Simulation summary

the gas-phase protonolysis RuOF4 + (CH3)2NNH2 → RuO(CH3N(CH3)NH)F3 + HF was studied in ωB97X-D3(BJ), where its entropy of the singlet transition state relative to the separated reactants at 298 K and 1 bar equals -173.9 J/(mol K) and its ΔZPVE from the separated reactants to the singlet TS equals -5.5 kJ mol⁻¹.
the homogeneous gas-phase step Ir(Me-amd)(CO)2 + H ⟶ Ir(CH3NC(CH2)NCH3)(CO)2 + H2, with Me-amd = N,N'-dimethylacetamidinate (Me-amd: N,N'-dimethylacetamidinate) was studied in ωB97X-D3(BJ), where its ΔS‡ (298 K, 1 bar, doublet path, vs. separated reactants) equals -100.5 J/(mol K) and its ΔE_ZPE (doublet TS minus separated reactants) equals -6.5 kJ mol⁻¹.
the gas-phase oxidative insertion of Ir(Me-amd)(CO) into CH3OH to form IrH(Me-amd)(CH3O)(CO) (Me-amd: N,N'-dimethylacetamidinate) was studied in ωB97X-D3(BJ), where its entropy of the singlet transition state relative to the separated reactants at 298 K and 1 bar equals -179.6 J/(mol K) and its ΔZPVE from the separated reactants to the singlet TS equals -6.1 kJ mol⁻¹.
the gas-phase protolysis Rh(C2H4)2(acac) + PH3 → Rh(C2H4)2(PH2) + Hacac (Hacac: acetylacetone (enol), acac: acetylacetonate) was studied in ωB97X-D3(BJ), where its entropy of the singlet transition state relative to the separated reactants at 298 K and 1 bar equals -132.3 J/(mol K) and its ΔZPVE from the separated reactants to the singlet TS equals -4.0 kJ mol⁻¹.
the gas-phase silylation reaction MoO2F2 + Si2Cl6 → MoO2(SiCl3)F + SiCl3F was studied in ωB97X-D3(BJ), where its entropy of the singlet transition state relative to the separated reactants at 298 K and 1 bar equals -191.2 J/(mol K) and its ΔZPVE from the separated reactants to the singlet TS equals 2.8 kJ mol⁻¹.
Within ωB97X-D3(BJ) (ωB97X-V for some structures), the gas-phase reaction MoOCl4 + Si(OCH3)(OSiH3)3 → Mo(OSi(OSiH3)3)(CH3O)Cl4 (second reactant: a molecular model of a methoxy group; surface modeled: silica) is found to have an entropy of the singlet transition state relative to the separated reactants at 298 K and 1 bar of -229.2 J/(mol K) and a ΔZPVE from the separated reactants to the singlet TS of 4.1 kJ mol⁻¹.
the protolytic cleavage of a ligand from AlH(CH3)2 by (CH3)2NNH2 yielding Al(CH3N(CH3)NH)(CH3)2 and H2 in the gas phase was studied in ωB97X-D3(BJ), where its entropy of the singlet transition state relative to the separated reactants at 298 K and 1 bar equals -181.9 J/(mol K) and its ΔZPVE from the separated reactants to the singlet TS equals -4.0 kJ mol⁻¹.
Within ωB97X-D3(BJ), the gas-phase oxidative addition of Si2H6 to the Rh amidinate Rh(Me-amd)(CO)2 to give Rh(Me-amd)(SiH3)2(CO)2 (Me-amd: N,N'-dimethylacetamidinate) is found to have an entropy of the singlet transition state relative to the separated reactants at 298 K and 1 bar of -175.5 J/(mol K) and a ΔZPVE from the separated reactants to the singlet TS of 5.7 kJ mol⁻¹.
the reaction of RuOF4 with HI to form RuOF3I and HF in the gas phase was studied in ωB97X-D3(BJ), where its entropy of the singlet transition state relative to the separated reactants at 298 K and 1 bar equals -138.8 J/(mol K) and its ΔZPVE from the separated reactants to the singlet TS equals 0.0 kJ mol⁻¹.
Within ωB97X-D3(BJ), the gas-phase protolysis B(CH3)(OH)2 + H2O → B(OH)3 + CH4 is found to have an entropy of the singlet transition state relative to the separated reactants at 298 K and 1 bar of -150.6 J/(mol K) and a ΔZPVE from the separated reactants to the singlet TS of -3.0 kJ mol⁻¹.
the gas-phase oxidative addition Rh(Me-amd)(CO) + CH3CH2I → Rh(Me-amd)(C2H5)I(CO) (Me-amd: N,N'-dimethylacetamidinate) was studied in ωB97X-D3(BJ), where its entropy of the singlet transition state relative to the separated reactants at 298 K and 1 bar equals -193.4 J/(mol K) and its ΔZPVE from the separated reactants to the singlet TS equals 0.1 kJ mol⁻¹.
the gas-phase ligand exchange SnCl2 + Si(CH3)3(N(CH3)2) → Sn(N(CH3)2)Cl + SiCl(CH3)3 was studied in ωB97X-D3(BJ), where its entropy of the singlet transition state relative to the separated reactants at 298 K and 1 bar equals -214.5 J/(mol K) and its ΔZPVE from the separated reactants to the singlet TS equals 8.0 kJ mol⁻¹.
gas-phase ligand exchange between SiH2ClCH3 and SiH4 to form SiH3Cl and SiH3CH3 was studied in ωB97X-D3(BJ), where its entropy of the singlet transition state relative to the separated reactants at 298 K and 1 bar equals -157.9 J/(mol K) and its ΔZPVE from the separated reactants to the singlet TS equals 10.2 kJ mol⁻¹.
Within ωB97X-D3(BJ), the gas-phase silylation VOCl3 + Si2Cl6 → VO(SiCl3)Cl2 + SiCl4 is found to have an entropy of the singlet transition state relative to the separated reactants at 298 K and 1 bar of -195.9 J/(mol K) and a ΔZPVE from the separated reactants to the singlet TS of 2.2 kJ mol⁻¹.
Within ωB97X-D3(BJ), the gas-phase protolysis TaBr2F3 + HF → TaBrF4 + HBr is found to have an entropy of the singlet transition state relative to the separated reactants at 298 K and 1 bar of -147.9 J/(mol K) and a ΔZPVE from the separated reactants to the singlet TS of -4.5 kJ mol⁻¹.
the gas-phase reaction Hf(CH3)2Cp2 + HOSiH2OSiH2OH → Hf(OSiH2OSiH2OH)(CH3)Cp2 + CH4 (path: direct proton transfer from the second OH; second reactant: a molecular model of a pair of neighbouring silanols; surface modeled: silica) was studied in ωB97X-D3(BJ), where its entropy of the singlet transition state relative to the separated reactants at 298 K and 1 bar equals -221.5 J/(mol K) and its ΔZPVE from the separated reactants to the singlet TS equals 2.1 kJ mol⁻¹.
the gas-phase abstraction Ni(tmeda)Cl2 + F → Ni(CH3N(CH3)CH2CHN(CH3)CH3)Cl2 + HF (tmeda: tetramethylethylenediamine) was studied in ωB97X-D3(BJ) (remark: spin-contaminated), where its ΔS‡ (298 K, 1 bar, doublet path, vs. separated reactants) equals -111.9 J/(mol K) and its ΔE_ZPE (doublet TS minus separated reactants) equals -9.2 kJ mol⁻¹.
Within ωB97X-D3(BJ), the gas-phase reaction of Zr(N(CH3)2)4 with atomic hydrogen to form Zr(CH3NCH2)(N(CH3)2)3 and H2 is found to have a ΔS‡ (298 K, 1 bar, doublet path, vs. separated reactants) of -84.3 J/(mol K) and a ΔE_ZPE (doublet TS minus separated reactants) of -5.4 kJ mol⁻¹.
Within ωB97X-D3(BJ), the insertion SiBr4(g) + GeH2(g) → GeH2BrSiBr3(g) is found to have an entropy of the singlet transition state relative to the separated reactants at 298 K and 1 bar of -151.4 J/(mol K) and a ΔZPVE from the separated reactants to the singlet TS of 8.0 kJ mol⁻¹.
Within ωB97X-D3(BJ), the insertion SiCl4(g) + SiHCl(g) → SiHCl2SiCl3(g) is found to have an entropy of the singlet transition state relative to the separated reactants at 298 K and 1 bar of -152.7 J/(mol K) and a ΔZPVE from the separated reactants to the singlet TS of 4.7 kJ mol⁻¹.
Within ωB97X-D3(BJ), the gas-phase reaction WCl5 + Si(NH2)(OSiH3)3 → W(NHSi(OSiH3)3)Cl4 + HCl (second reactant: a molecular model of an amino group on oxide; surface modeled: silicon oxynitride) is found to have a ΔS‡ (298 K, 1 bar, doublet path, vs. separated reactants) of -213.7 J/(mol K) and a ΔE_ZPE (doublet TS minus separated reactants) of -6.3 kJ mol⁻¹.